Simulation summary

Within r2SCAN+rVV10, C14H30N4O10 [P-1, No. 2] is found to have an electron effective mass for density of states calculations of 13 m₀, an electron effective density of states (Nc) at 300 K of 1.2e+21 cm⁻³, an energy offset of the second conduction band from the first of 1.08 eV, an effective hole mass for density of states calculations of 18 m₀, a VB effective density of states at 300 K of 1.9e+21 cm⁻³ and an energy spacing of the two uppermost valence bands of 0.24 eV.

YAcCr2O8 [F222] was studied in r2SCAN+U, where its electron effective mass for density of states calculations equals 5.4 m₀, its electron effective density of states (Nc) at 300 K equals 3.2e+20 cm⁻³, its ΔE to next CB (same spin) equals 0.01 eV, its separation between E_c↑ and E_c↓ equals 0.75 eV, its valence-band hole effective mass equals 7.1 m₀ and its effective hole mass for density of states calculations equals 11 m₀.

Cs3Rb2AgCl6 [C2/m, No. 12] was studied in r2SCAN+rVV10, where its electron effective mass for density of states calculations equals 0.45 m₀, its electron effective density of states (Nc) at 300 K equals 7.6e+18 cm⁻³, its energy offset of the second conduction band from the first equals 1.71 eV, its effective hole mass for density of states calculations equals 21 m₀, its VB effective density of states at 300 K equals 2.3e+21 cm⁻³ and its energy spacing of the two uppermost valence bands equals 0.19 eV.

HgPaF6 [Fm-3m] was studied in r2SCAN meta-GGA, where its electron effective mass for density of states calculations equals 13 m₀, its electron effective density of states (Nc) at 300 K equals 1.2e+21 cm⁻³, its ΔE to next CB (same spin) equals 0.77 eV, its separation between E_c↑ and E_c↓ equals 0.76 eV, its valence-band hole effective mass equals 6.3 m₀ and its effective hole mass for density of states calculations equals 7.0 m₀.

ZnMnO(AsO4) [Pnma, No. 62] was studied in r2SCAN+U, where its electron effective mass for density of states calculations equals 1.2 m₀, its electron effective density of states (Nc) at 300 K equals 3.4e+19 cm⁻³, its ΔE to next CB (same spin) equals 0.00 eV, its separation between E_c↑ and E_c↓ equals 1.23 eV, its valence-band hole effective mass equals 1.4 m₀ and its effective hole mass for density of states calculations equals 0.82 m₀.

Within r2SCAN meta-GGA, Na2SrPuS4 [P2/m, No. 10] is found to have an electron effective mass for density of states calculations of 2.9 m₀, an electron effective density of states (Nc) at 300 K of 1.2e+20 cm⁻³, a ΔE to next CB (same spin) of 0.06 eV, a separation between E_c↑ and E_c↓ of 1.31 eV, a valence-band hole effective mass of 1.7 m₀ and an effective hole mass for density of states calculations of 3.3 m₀.

LiVIrGa [F-43m, No. 216] was studied in r2SCAN meta-GGA, where its electron effective mass for density of states calculations equals 1.3 m₀, its electron effective density of states (Nc) at 300 K equals 3.8e+19 cm⁻³, its energy offset of the second conduction band from the first equals 0.65 eV, its valence-band hole effective mass equals 0.33 m₀, its effective hole mass for density of states calculations equals 1.0 m₀ and its VB effective density of states at 300 K equals 2.7e+19 cm⁻³.

Within r2SCAN meta-GGA, Mg3CrN4 [Pmn21] is found to have an electron effective mass for density of states calculations of 6.5 m₀, an electron effective density of states (Nc) at 300 K of 4.1e+20 cm⁻³, an energy offset of the second conduction band from the first of 0.00 eV, a valence-band hole effective mass of 1.8 m₀, an effective hole mass for density of states calculations of 2.7 m₀ and a VB effective density of states at 300 K of 1.1e+20 cm⁻³.

Within r2SCAN+rVV10, Rb2RuBr4F2 [C2/m, No. 12] is found to have an electron effective mass for density of states calculations of 25 m₀, an electron effective density of states (Nc) at 300 K of 3.2e+21 cm⁻³, a ΔE to next CB (same spin) of 0.00 eV, a valence-band hole effective mass of 2.8 m₀, an effective hole mass for density of states calculations of 4.1 m₀ and a VB effective density of states at 300 K of 2.1e+20 cm⁻³.

Sr5Br8Cl2 [P4/n] was studied in r2SCAN+rVV10, where its electron effective mass for density of states calculations equals 0.74 m₀, its electron effective density of states (Nc) at 300 K equals 1.6e+19 cm⁻³, its energy offset of the second conduction band from the first equals 0.22 eV, its valence-band hole effective mass equals 9.7 m₀, its effective hole mass for density of states calculations equals 11 m₀ and its VB effective density of states at 300 K equals 8.6e+20 cm⁻³.

Within r2SCAN+U+rVV10, Rb3CrCl6 [R-3c, No. 167] is found to have an electron effective mass for density of states calculations of 8.3 m₀, an electron effective density of states (Nc) at 300 K of 6e+20 cm⁻³, a ΔE to next CB (same spin) of 0.00 eV, a separation between E_c↑ and E_c↓ of 1.31 eV, a valence-band hole effective mass of 10 m₀ and an effective hole mass for density of states calculations of 9.0 m₀.

SrPrCuSe2S [Cmcm, No. 63] was studied in r2SCAN meta-GGA, where its electron effective mass for density of states calculations equals 0.66 m₀, its electron effective density of states (Nc) at 300 K equals 1.4e+19 cm⁻³, its energy offset of the second conduction band from the first equals 0.40 eV, its valence-band hole effective mass equals 1.1 m₀, its effective hole mass for density of states calculations equals 1.4 m₀ and its VB effective density of states at 300 K equals 4e+19 cm⁻³.

silver aluminium telluride [I-42d, No. 122] was studied in r2SCAN+rVV10, where its electron effective mass for density of states calculations equals 0.14 m₀, its electron effective density of states (Nc) at 300 K equals 1.4e+18 cm⁻³, its energy offset of the second conduction band from the first equals 0.41 eV, its valence-band hole effective mass equals 0.57 m₀, its effective hole mass for density of states calculations equals 0.60 m₀ and its VB effective density of states at 300 K equals 1.2e+19 cm⁻³.

Within r2SCAN+U+rVV10, FeIrBr6 [P-31c, No. 163] is found to have an electron effective mass for density of states calculations of 22 m₀, an electron effective density of states (Nc) at 300 K of 2.6e+21 cm⁻³, a ΔE to next CB (same spin) of 0.00 eV, a valence-band hole effective mass of 4.2 m₀, an effective hole mass for density of states calculations of 9.0 m₀ and a VB effective density of states at 300 K of 6.8e+20 cm⁻³.

Within r2SCAN+rVV10, Cs3TbBi2Te6 [C2/m, No. 12] is found to have an electron effective mass for density of states calculations of 0.73 m₀, an electron effective density of states (Nc) at 300 K of 1.6e+19 cm⁻³, an energy offset of the second conduction band from the first of 0.41 eV, a valence-band hole effective mass of 1.1 m₀, an effective hole mass for density of states calculations of 3.7 m₀ and a VB effective density of states at 300 K of 1.8e+20 cm⁻³.

RhS2 [Pnma] was studied in r2SCAN meta-GGA, where its electron effective mass for density of states calculations equals 2.8 m₀, its electron effective density of states (Nc) at 300 K equals 1.2e+20 cm⁻³, its energy offset of the second conduction band from the first equals 0.00 eV, its valence-band hole effective mass equals 1.5 m₀, its effective hole mass for density of states calculations equals 3.6 m₀ and its VB effective density of states at 300 K equals 1.7e+20 cm⁻³.